Simulation summary

compound; symmetry; functional; result
Cr(SO4)F; P-1; r2SCAN+U; "electron effective mass m_n* (density of states) 6.7 m0; CB effective density of states at 300 K 4.3e+20 cm^-3; energy separation to the next conduction band of the same spin 0.01 eV; hole effective mass 7.1 m0; valence-band density-of-states effective mass 10 m0; valence-band effective DOS at 300 K 8e+20 cm^-3"
Y2Co4InGe3; P-4m2; DFT-r2SCAN; "principal component of the electric field gradient at the yttrium site 4.17 ×10²¹ V/m²; asymmetry parameter of the electric field gradient at Y 0.27; principal component of the electric field gradient at the indium site -13.4 ×10²¹ V/m²; asymmetry parameter of the electric field gradient at In 0.16; magnitude of the In quadrupole coupling constant 250 MHz; In NQR frequency ν_NQR (highest line) 41.5 MHz"